At the PET-OMAD-S (machine-learned potential) level, a neutral Zn-on-Cd antisite in CdZnO2 (space group P3m1) (36-atom simulation cell, with respect to the elemental phases) shows a formation energy E_f of -1.06 eV.